Computed values

Crystal & Space group & System & Functional & Result \\
\hline
SnZrO$_4$ & Cmmm & - & HSE06 & theoretical minimum direct band gap 3.89 eV \\
In$_3$Te & R-3m & (10-11)-oriented surface & r²SCAN+rVV10 & E$_{vac}$ − E$_F$ 4.2 eV \\
dibismuth trisulfate & C2/c & (20-1)-oriented surface & r2SCAN & surface formation energy 0.3 J m-2 \\
Cd$_2$PbO$_4$ & Imma & temperature: 300, grain: 20, mass of: O, mass: 27.7 & Boltzmann equation in the hybrid HSE06, with O's mass set to 27.7 & κ$_l$,avg (grain size 20 nm, T = 300 K, BTE/HSE06, mass of one species changed) 2.32 W m⁻¹ K⁻¹ \\